First-principles data

Ga3AsP2O12 in C2 by HSE06 hybrid DFT (remark: doubtful: it includes the strain energy of another functional's geometry) -> E_mix (ref. GaPO4 and GaAsO4, both P3121) 1.103 meV/atom